Simulation summary

r²SCAN on r²SCAN+rVV10 geometries predicts that an F atom (bonded to 2 La of the surface) of reacted SF6 (split into F4S (on La) and 2 × F (on La)) on bare hexagonal La2O3(0001) (coverage 0.83 per nm²) (remark: other products may be lower; a little less sure, as it converged slowly) has a Bader charge of F (with the core hole, counting its charge) of -0.04 e and an adsorbate's gain of Bader electrons with the core hole (which overstates the charge transfer) of 0.16.